Calculated properties

[GFN1-xTB (tight binding)] hexagonal MoS8W3 [P-6m2, #187], at 3 GPa: cell volume per atom = 16 Å³ per atom
[PBEsol] rock-salt AgCl [Fm-3m, #225], under biaxial strain of +2.4% in the (111) plane: E_strained − E_unstrained = 1.774 meV/atom, mean biaxial stress (tension positive) = 0.616 GPa
[LAK] tetragonal BaO6SnZr2 [P4/mmm, #123] (remark: doubtful: it includes the strain energy of another functional's geometry): ΔH_f = -3.1 eV per atom
[PBEsol] cubic AuLiSnZn [F-43m, #216]: ΔH_f = -0.3 eV per atom
[PBE] tetragonal CoFeNi5Pt [P4/mmm, #123], ε_[110] = +1.2%, uniaxial: cell volume per atom = 12 Å³ per atom
[PBEsol] rhombohedral SScSeTl [R3m, #160] (remark: without LO-TO splitting): maximum zone-center phonon frequency (no LO-TO splitting) = 291 cm^-1
[HSE06@PBE] Hf2SnGeO8 [Immm]: calculated E_g (direct) = 3.808 eV
[HSE06] tetragonal LaO8V2Y [I-4m2, #119]: calculated E_g (direct) = 4.517 eV
[SevenNet-l3i5 (machine-learned potential)] trigonal CoGe6NiRu [P3m1, #156]: ΔH_f = -0.2 eV per atom
[r2SCAN] WS2, sheet, +1% uniaxial strain along a shortest lattice vector: lowest ω_opt(Γ) (< 0 if imaginary) = 291.3 cm^-1
[PBEsol] trigonal HfN3TiV [P-3m1, #164], P-3m1 ordering, 0% unlike pairs: cell volume per atom = 10 Å³ per atom
[LDA] rhombohedral AuPd4Zn2Zr [R-3m, #166], at 10 GPa: DOS near E_F (about ±0.2 eV) = 0.545 states/eV per atom